Computed values

1. amorphous HfO2 with 6.7 OH groups/nm², surface Hf atom (bonded to 6 O, and to S of the adsorbate; 3.3 Å below the adsorbate-free surface's top heavy atom) beside intact adsorbed EtSH, coverage = 0.84/nm2: PBEsol ΔSCF on r2SCAN+rVV10 geometries (remark: its lab check passed, but had no case like this; one small patch, and a learned potential made the glass; its calibration, in a metal, may not carry over; less sure for a transition metal in a compound) Hf 4f7/2 XPS binding energy referred to the vacuum level of the surface before adsorption and calibrated to a single measured peak 20.38 eV